Simulation summary

Calculations on CGaTi2 MAX phase in P63/mmc with r²SCAN-L yield an electronic density of states near the Fermi level (within about 0.4 eV) of 0.387 states/eV per atom.

With r²SCAN+SOC, we obtain for Nb14WZn in P4/mmm an electronic density of states near the Fermi level (within about 0.4 eV) of 1.032 states/eV per atom.

With PBEsol, we obtain for a substitutional Si impurity at the Al site in AlCo2Cu2 in R-3m (on 1 of 7 sublattice sites) an electronic density of states near the Fermi level (within about 0.4 eV) of 0.913 states/eV per atom.

With optPBE-vdW, we obtain for Al6CuLi3Ni2Y6 in P-6 an electronic density of states near the Fermi level (within about 0.4 eV) of 0.807 states/eV per atom.

With HSE06, we obtain for a substitutional Ge impurity at the Ga site in GaN2Ti4 in Cmcm (on 1 of 6 sublattice sites) an electronic density of states near the Fermi level (within about 0.4 eV) of 0.330 states/eV per atom.

With HSE06, we obtain for a substitutional C impurity at the N site (site 1 of 7) in Hf3N7Ti4 in I4mm (dopant: C, 7.14%) an electronic density of states near the Fermi level (within about 0.4 eV) of 0.290 states/eV per atom.

Calculations on neutral antisite Sb on the Hf sublattice in HfSb2 in P4/nmm (supercell size: 24 atoms) with PBEsol yield an electronic density of states near the Fermi level (within about 0.4 eV) of 0.383 states/eV per atom.

Calculations on a neutral Ag vacancy in La3RhAg2In3 in P31m (27-atom cell) with SOGGA yield an electronic density of states near the Fermi level (within about 0.4 eV) of 0.918 states/eV per atom.